Calculations on CeP5 (P21/m) with DFT (PBEsol) yield a PBEsol gap of the bands other than f, at the valence in the Hubbard-I limit of 0.0 eV.